DFT-PBE run on NiAs-type CrTe (P63/mmc), (10-10) surface, 7.2 Å film finished: largest spin moment on one atom = 3.456 μB
rigid-ion Morse (force field) run on ilmenite-type zinc metatitanate(0001) (R-3), film 18.8 angstroms in thickness finished: surface energy = 0.98 J/m²
DFT-r2SCAN run on MoReS2Te2 (Imm2), In substituting for Mo, 1 in 4 finished: lattice constant a = 7.012 Å, lattice constant b = 7.733 Å, lattice constant c = 10.50 Å, mean distance from the doped site to its 3 nearest neighbours = 2.648 Å, change in volume per atom = 6.460 %
DFT (LDA) run on LuScAlN3(010) (Imm2), film 9.0 angstroms in thickness finished: surface energy = 1.21 J/m²
DFT-PBE run on Co4AgPd3 (R-3m) finished: net moment = 0.99 μB per atom
WC run on CoNi2Cu (Pmm2), (110) surface, 4.0 Å film finished: net moment = 0.78 μB per atom
DFT (LDA) run on BaPb3(0001) (R-3m), film 22.6 angstroms in thickness finished: work function = 3.42 eV
DFT-PBE run on Fe2Co5, (100)-cut slab, approximately 8 Å thick, {310} in cubic notation finished: work function = 4.28 eV